Calculated properties

clean tungsten (110) versus OH-terminated amorphous Ta$_2$O$_5$ (4.7 OH/nm²), initial uptake of tetrakis(dimethylamido)hafnium after the inhibitor aniline (100 Pa; a full layer wherever it stays), 10 Pa precursor partial pressure by transition-state theory on r2SCAN+rVV10 (no better than guessing on published processes) (remark: this method missed its lab check on sticking probabilities; first steps on ideal surfaces, not a film's selectivity; one patch of a glass that a learned potential made; the slab has a lower form; this approach missed its lab check on selectivity; uptake on Ta2O5 is rough; uptake on W(110) is rough) => orders of magnitude by which uptake on W(110) is faster than on Ta$_2$O$_5$ at 150 °C -3.9, orders of magnitude by which uptake on W(110) is faster than on Ta$_2$O$_5$ at 250 °C 13.5, orders of magnitude by which uptake on W(110) is faster than on Ta$_2$O$_5$ at 350 °C 11.4